| formula | space group | case | method | result |
|---|---|---|---|---|
| InAl3Sb4(1 1 0) surface | P-43m, no. 215 | outermost layer Al2Sb2, subsurface InAlSb2, from the bulk band edges | HSE06 | ionization energy 5.17 eV |
| C12H6F2N2O4Zn | Fdd2 | - | HSE06 | calculated single-layer band gap 4.64 eV |
| Te2O5 | P21 | (001) surface, ending in O over Te, from the bulk band edges | r²SCAN | CBM depth below vacuum 5.24 eV |
| V2Al5Ge5(0 0 1) surface | Cmcm, no. 63 | outermost layer AlGe, subsurface V2AlGe | r²SCAN | E_vac − EF 4.20 eV |
| HgZn2S3 | Fdd2, no. 43 | Hg monovacancy, in the growth that favours it most | r2SCAN with HSE06 band edges | charge-state +4 formation energy (EF at the VB maximum) 0.88 eV; charge-state +2 formation energy (EF at the VB maximum) 1.21 eV; charge-state +1 formation energy (EF at the VB maximum) 2.42 eV; charge-state 0 formation energy (EF at the VB maximum) 2.12 eV; charge-state -1 formation energy (EF at the VB maximum) 2.85 eV; charge-state -2 formation energy (EF at the VB maximum) 3.67 eV |
| MgCrO4 (magnesium chromate) | Cmcm, no. 63 | O self-interstitial, in equilibrium with the phases into which the crystal would decompose | r2SCAN with HSE06 band edges | charge-state +2 formation energy (EF at the VB maximum) 1.68 eV; charge-state +1 formation energy (EF at the VB maximum) 1.55 eV; charge-state 0 formation energy (EF at the VB maximum) 2.76 eV; charge-state -1 formation energy (EF at the VB maximum) 6.75 eV; charge-state -2 formation energy (EF at the VB maximum) 11.08 eV |
| Pr2BiO2(0 0 1) surface | I4/mmm, no. 139 | outermost layer half a plane of Bi, subsurface Pr | r²SCAN | out-of-plane displacement of outer bismuth atoms (positive away from the slab centre) -0.17 angstrom |
| Bi2AsS2 | C2/m, no. 12 | substitutional P on the S site, site 4i at 0.47 0 0.76 | HSE06 | acceptor ionization energy (-/0) 0.00 eV; trap depth Ec − Et (-/0) 0.68 eV |